Calculated properties

With RPBE, we obtain for diffusion of the Si vacancy along the coincidence interface of tetragonal MoSi2(110) with N-terminated WC-type TaN(0001) (matched at 4:9 surface cells, rotated by 0.1°, TaN strained by 2.8% and 2.5%) (remark: the same calculation in r2SCAN missed its lab check; an idealized interface) an E_seg relative to the same defect in bulk MoSi2 (negative = bound) of -1.18 eV.